DFT results

* AlV5 in Cmmm, at 15 GPa: r²SCAN calculated bandgap 0.00 eV
* PtV5 in C2/m: HSE06 calculated bandgap 0.00 eV